Compound  Symmetry  Method  Remark  Energy of formation [eV per atom]
Ti3CoNi2GeSi2  Pm  r2SCAN  doubtful: it includes the strain energy of another functional's geometry  -0.7
Co2PdPtSi4  Pm, #6  MACE-MPA-0 (machine-learned potential)  -  -0.6